Computed values

Calculations on a Ta substitutional on Hf in K2PbHfSe4 (P2/m) (substituted fraction x = 1/4) with r2SCAN+rVV10 yield a total magnetic moment per cell of 1 Bohr magnetons and a highest spin moment of any atom of 0.613 Bohr magnetons.